First-principles data

compound & space group & method & density of states within about 0.4 eV of the Fermi energy [states/eV per atom] \\
\hline
Ag1 Cu2 Pt9 & P4/mmm, no. 123 & optPBE-vdW & 0.853 \\